First-principles data

Compound; Space group; Case; Theory; Distance from the Cd atom to its nearest neighbour, S (charge 0) [Å]; Displacement of the Cd atom from the lattice site (charge 0) [Å]; Distance from the Cd atom to its nearest neighbour, S (charge -1) [Å]; Displacement of the Cd atom from the lattice site (charge -1) [Å]; Distance from the Cd atom to its nearest neighbour, S (charge -2) [Å]; Displacement of the Cd atom from the lattice site (charge -2) [Å]
2H-WS2; P63/mmc; Cd on W's site; HSE06; 2.57; 0.13; 2.57; 0.07; 2.56; 0.04